Simulation summary

With r2SCAN, we obtain for a (001)-oriented Ca3Cu3Ga8 surface in Immm, No. 71 a work function of 3.4 eV.

Calculations on MnCoP2 in Pmc21, No. 26 with r2SCAN yield a density of 6.25 g/cm³, an energy above competing phases of 55 meV/atom, a cohesive energy of 4.21 eV/atom and a states at Fermi level of 0.41 per eV per atom.

With r2SCAN, we obtain for Ni7RhGe8 in P-1, No. 2 a volume of 14 Å³/atom.

With r2SCAN, we obtain for a P interstitial defect (P_i) in V5C2 in C2/c, No. 15 a change of the cell's net moment with one P atom added of 0.00 μB.

Calculations on Sr3TeO6 in P21/c with r2SCAN+rVV10 yield a depth of the self-trapped electron's level of 2.31 eV, an electron self-trapping energy of 0.79 eV and a self-trapping energy of an electron on a metal or metalloid of 0.79 eV.

With r2SCAN+rVV10, we obtain for ErAgTe2 in P-421m, No. 113 a density of 7.71 g/cm³ and an energy above competing phases of 0 meV/atom. Measurements on it find a density of 7.6 g/cm³ (tetragonal, AgGdTe2 type, single crystal, X-ray).

Calculations on ScTi5N4 in C2/m, No. 12 with RPBE yield an adsorption energy of O by RPBE of -2.968 eV.

With r2SCAN+rVV10, we obtain for InSe in R-3m (remark: no self-trapped carrier was found) a hole self-trapping energy of 0.00 eV.

Calculations on a (100)-oriented Ag2GeS3 surface in Cmc21, No. 36 with r2SCAN+rVV10 yield a surface energy of 0.3 J/m2.

Calculations on Bi4Si5O14(AsO4) in Pm with HSE06 yield a theoretical band gap of 2.0 eV.

Calculations on MgSeO4 in Cmcm, No. 63 with mBJ yield a theoretical band gap in mBJ of 5.42 eV.

Calculations on BaAgSn3 in I4mm, No. 107 with r2SCAN+rVV10 yield a net magnetic moment of 0.0 μB/atom.

Calculations on Pt2Au in P-3m1 with RPBE yield an adsorption energy of H by RPBE of -0.44 eV.

With a hydrogen-like model (on r2SCAN's band mass), we obtain for interstitial Cl in Ca3Mg2Cu2P4 in P-3m1 (remark: a hydrogen-like estimate) a defect's acceptor level, above the valence-band top of 0.02 eV and a defect's deepest level, from the nearer band edge of 0.02 eV.

With r2SCAN, we obtain for Bi3InO6 in Cmc21 a theoretical band gap of 2.5 eV.

With r2SCAN, we obtain for a (10-12)-oriented HfTa3C2 surface in P-3m1, No. 164 a surface energy of 3.0 J/m2.